When CrNi₄ (I4/m) is calculated with r2SCAN+rVV10, the volume per atom is 10.4 Å^3/atom. We ran TASK on PtO₂F₂ (P1̄) and found that its average electron effective mass is 2.44 m0. We ran WC on RbAlSi (P-6m2) and found that its bulk modulus is 33 GPa. We ran DFT (PBEsol) on PBiO₅ (C2/c) and found that its average electron effective mass is 1.14 m0.